AuK2P [Cmcm], mobile electrons by HSE06 + spin-orbit coupling => highest power factor over relaxation time (300 K) 6.7 ×10¹⁰ W/(m K² s), highest power factor over relaxation time (600 K) 17 ×10¹⁰ W/(m K² s), highest power factor over relaxation time (900 K) 28 ×10¹⁰ W/(m K² s)
Sr6SbP3 [P21/m], electrons by HSE06 + spin-orbit coupling => highest power factor over relaxation time (with a coefficient of at least 100 microvolt per K, 300 K) 2.2 ×10¹⁰ W/(m K² s)
Au2P3 [C2/m], holes by r2SCAN + spin-orbit coupling (remark: The undoped crystal's own electrons and holes change the coefficient by 10 μV/K or more up to 10²⁰ per cm³ at 300 K, up to 10²⁰ at 600 K and up to 10²⁰ at 900 K, and the second set's often at heavier doping and lower temperature too. Those values hang on the overlap, and on giving electrons and holes the same relaxation time. r2SCAN can close a real gap. HSE06 gives these bands no gap) => highest power factor over relaxation time (300 K) 6.4 ×10¹⁰ W/(m K² s), highest power factor over relaxation time (600 K) 17 ×10¹⁰ W/(m K² s), highest power factor over relaxation time (900 K) 26 ×10¹⁰ W/(m K² s)
Ca3Ga2N4 [C2/c], mobile electrons by HSE06 + spin-orbit coupling => highest power factor over relaxation time (with a coefficient of at least 100 microvolt per K, 600 K) 6.2 ×10¹⁰ W/(m K² s), highest power factor over relaxation time (with a coefficient of at least 100 microvolt per K, 900 K) 13 ×10¹⁰ W/(m K² s)
Tl2TeBr6 [P4/mnc], electrons by HSE06 + spin-orbit coupling => highest power factor over relaxation time (300 K) 7.3 ×10¹⁰ W/(m K² s), highest power factor over relaxation time (600 K) 18 ×10¹⁰ W/(m K² s), highest power factor over relaxation time (900 K) 24 ×10¹⁰ W/(m K² s)
AlBaFO4Sr2 [I4/mcm], mobile electrons by r2SCAN + spin-orbit coupling => highest power factor over relaxation time (with a coefficient of at least 100 microvolt per K, 300 K) 11 ×10¹⁰ W/(m K² s)
ScNbS4 [C2/m], electrons by HSE06 + spin-orbit coupling => highest power factor over relaxation time (with a coefficient of at least 100 microvolt per K, 300 K) 9.2 ×10¹⁰ W/(m K² s)
BaF8Sn2Zn [P-1], mobile electrons by HSE06 + spin-orbit coupling => highest power factor over relaxation time (with a coefficient of at least 100 microvolt per K, 300 K) 18 ×10¹⁰ W/(m K² s)
O6V2Zn [P-1], mobile electrons by HSE06 + spin-orbit coupling => highest power factor over relaxation time (300 K) 11 ×10¹⁰ W/(m K² s), highest power factor over relaxation time (600 K) 20 ×10¹⁰ W/(m K² s), highest power factor over relaxation time (900 K) 23 ×10¹⁰ W/(m K² s)
scheelite-type O4ScV, mobile electrons by HSE06 + spin-orbit coupling => highest power factor over relaxation time (300 K) 24 ×10¹⁰ W/(m K² s), highest power factor over relaxation time (600 K) 38 ×10¹⁰ W/(m K² s), highest power factor over relaxation time (900 K) 40 ×10¹⁰ W/(m K² s)
FNdS [P4/nmm], holes by r2SCAN + spin-orbit coupling => highest power factor over relaxation time (with a coefficient of at least 100 microvolt per K, 300 K) 8.4 ×10¹⁰ W/(m K² s)
alpha-Ga2O3 [R-3c], holes by r2SCAN + spin-orbit coupling => highest power factor over relaxation time (300 K) 30 ×10¹⁰ W/(m K² s), highest power factor over relaxation time (600 K) 59 ×10¹⁰ W/(m K² s), highest power factor over relaxation time (900 K) 72 ×10¹⁰ W/(m K² s)